* decomposition of surface-bound CH3CH(CH3)OH to surface-bound CH3C(CH3)OH and H on Ru(0001) with 2.9 coadsorbed CH2CHCH2 per nm², A = 1.02 nm²: r2SCAN+rVV10//rev-vdW-DF2 (remark: the same calculation in rev-vdW-DF2 missed its lab check on clean surfaces' barriers; any barrier to entering the layer is left out) transition-state level on the energy profile, with the gas-phase reactant as zero 0.11 eV